Computed values

## lutetium disilicate (Lu2Si2O7) in C2/m, 3 GPa
r2SCAN meta-GGA results
directionally averaged hole effective mass (harmonic mean): 2.670 m_e